MACE-MPA-0 (machine-learned potential) run on Sn3GeO8 (space group Immm), neutral Ge-on-Sn antisite (site 2 of 2), 24-atom cell, from the pure elements finished: formation energy E_f = 0.6 eV
PBE run on GaAlAs2 (space group R3m), Be substituting for Al (site 2 of 2), 1 in 8 finished: a = 4.039 Å, unit-cell parameter c = 39.70 Å, average distance from the dopant site to its 4 nearest neighbors = 2.318 Å, ΔV_atom/V_atom = -1.756 %
PBE run on Ti2CN (space group R-3m), V substituting for Ti, 1 in 14 finished: energy of substitution = 1.2 eV
optB88-vdW run on Bi2O3 (space group P-421c), (001) surface, 5.5 Å film finished: E_vac − E_VBM = 6.7 eV
MACE-MPA-0 (machine-learned potential) run on Si-II, neutral H interstitial, 32-atom host supercell, chemical potentials taken from the elemental phases finished: formation energy E_f = 0.7 eV
LAK run on γ-N5P3(100) surface, 3.9-Å-thick slab finished: calculated Eg = 0.2 eV [experiment: N5P3 (amorphous): optical gap = 5.1 eV (film, approximate value)]
PBEsol run on chalcopyrite CuGaSe2(110) surface, 7.9-Å-thick slab finished: electron affinity χ = 4.0 eV [experiment: CuGaSe2 (I-42d): electron affinity = 4 eV]
RPBE run on C2NbTa(11-20) surface (space group #187), 9.2-Å-thick slab (remark: doubtful: it includes the strain energy of another functional's geometry) finished: γ_surf = 2.1 J/m²
PBE run on Bi2Se3, neutral Se monovacancy (3-fold site) in a sheet, 35-atom simulation cell finished: electron affinity χ = 4.8 eV
PBE+D3(BJ) run on LaYTe6 (space group Amm2), sheet, 1 layer finished: E_form = -1.0 eV/atom
PET-OMAD-S (machine-learned potential) run on Mg3O5Zn2 (space group #12), substitutional Al on the Zn site, 1 out of 6 finished: energy of substitution = -1.8 eV
PBE run on face-centered cubic Zn(001) surface, 9.6-Å-thick slab (remark: doubtful: it includes the strain energy of another functional's geometry) finished: γ_surf = 0.8 J/m² [experiment: Zn (phase not stated): mean surface energy = 0.83 J/m² (at the melting point)]
HSE06 run on NbP(100) surface (space group #109), 8.4-Å-thick slab finished: work function φ = 4.8 eV
PBEsol run on InN7Sc6 (space group #12), neutral N monovacancy (site 2 of 4), 28-atom host supercell, chemical potentials taken from the elemental phases finished: formation energy E_f = 2.3 eV
PBEsol run on Ba4ClF4I3 (space group #107) finished: mass density = 5.280 g/cc, nearest-neighbor distance averaged over all atoms = 2.914 Å, a = 6.412 Å, unit-cell parameter c = 15.93 Å, mean I–neighbor distance (18 nearest neighbors) = 3.945 Å, mean Cl–neighbor distance (18 nearest neighbors) = 3.859 Å
PBE run on C2Hf2N3Ti3 (space group #139) finished: E_form = -1.4 eV/atom
SevenNet-0 (machine-learned potential) run on SSeSn2 (space group #38) (remark: doubtful: it includes the strain energy of another functional's geometry) finished: E_form = -0.4 eV/atom
r²SCAN run on N2NbV (space group #25), neutral antisite Nb on the vanadium sublattice, 32-atom simulation cell finished: average DOS within approximately ±0.4 eV of the Fermi level = 0.140 states/eV per atom
PET-MAD-S 1.6 (machine-learned potential) run on rutile F2Mg(100) surface (space group #136), 4.6-Å-thick slab finished: γ_surf = 0.9 J/m²
HSE06@PBE run on zinc blende InP(110) surface, 6.3-Å-thick slab finished: E_vac − E_VBM = 5.6 eV [experiment: ionisation energy = 5.69 eV ((110) face, photothreshold)]
PET-MAD-S 1.6+D3(BJ) (machine-learned potential) run on Bi3S2SbSeTe3 (space group #8) finished: Hill shear modulus = 15.59 GPa, E_Hill = 39.86 GPa, Γ-point frequency of the computational cell's topmost phonon branch = 232.7 cm^-1, enthalpy of mixing ΔH_mix from the Cm end members Bi3SbS3Te3 and Bi3SbSe3Te3 = -4.591 meV/atom
rSCAN run on Ga2NP (space group R3m) finished: average DOS within approximately ±0.4 eV of the Fermi level = 0.066 states/eV per atom
PBE+D3(BJ) run on S3Se5Sn3Zr (space group #6), neutral Se interstitial, 24-atom host supercell, chemical potentials taken from the elemental phases finished: formation energy E_f = 0.7 eV
PBEsol run on MoO9W2 (space group #164) finished: cell volume per atom = 14 Å³ per atom
PBEsol run on Pb2SSe(110) surface (space group #99), 9.2-Å-thick slab finished: γ_surf = 0.3 J/m²
PBEsol run on S5Se2Sn4Te (space group #8) finished: E_form = -0.4 eV/atom
PBE+D3(BJ) run on CdHgBe2S4 (space group P3m1), (11-20) surface, 7.5 Å film finished: calculated lowest direct bandgap = 2.057 eV
PBEsol+D3(BJ) run on CaSrTe2 (space group #123) finished: E_form = -1.8 eV/atom
PBEsol run on CsBiF6 (space group R-3), (11-20) surface, 4.0 Å film finished: γ_surf = 0.1 J/m²
PBE run on CoNi2S4 (space group #141) finished: average DOS within approximately ±0.4 eV of the Fermi level = 0.512 states/eV per atom
LDA run on In3GaP3As (space group R3m) finished: calculated electronic gap between occupied and empty levels = 0.069 eV
PBE run on HfNbO4 (space group P-4m2) finished: a = 3.578 Å, unit-cell parameter c = 5.147 Å